DFT results

Within DFT-PBEsol, a neutral Sr interstitial (Sr_i) in orthorhombic intermetallic Sr2Au (#58) (gold-rich, 24 atoms/cell) is found to have an energy of formation of 1.4 eV.
A neutral Sb vacancy (site 3 of 5) in Sb10Se3 (R-3m) (52-atom cell, Sb-rich) was studied in HSE06+D3(BJ) (remark: doubtful: it includes the strain energy of another functional's geometry), where its energy of formation equals 2.5 eV.
double perovskite Sr2ScSbO6 (#14) was studied in hybrid DFT (HSE06), where its calculated minimum direct band gap equals 5.797 eV.
a vacancy-ordered double perovskite cesium tin(IV) bromide(111) slab (#225) (12.5 Å thick layer) was studied in PBE0@PBE, where its ionisation energy equals 7.5 eV.
orthorhombic calcium lead hydride (Ca3PbH2) (#63) was studied in HSEsol, where its calculated bandgap equals 0.5 eV.
Hg substituting for Zn (site 4 of 4) in Ir3Zn7 (P-1) (1 in 21) was studied in DFT-PBEsol, where its mean density of states in a window of roughly ±0.4 eV centred on EF equals 0.303 states/eV per atom.
cubic scandium manganese sulfide (ScMn3S4) (#221) was studied in PET-OMat-S (machine-learned potential) (remark: not the ground state), where its formation enthalpy equals -0.9 eV per atom.
A (111) slab of cubic titanium gallium carbide (Ti6Ga2C) (#225) (4.7 Å thick layer) was studied in HISS, where its mean density of states in a window of roughly ±0.2 eV centred on EF equals 0.119 states/eV per atom, its spin polarisation of the electronic states near the Fermi level equals 61.43 % and its maximum spin magnetic moment on a single atom equals 0.985 μ_B.